Computed values

r2SCAN+rVV10 predicts that UO2At (Cmcm) has a maximum local spin magnetic moment μ<sub>spin</sub> within a sphere of 0.88 μB.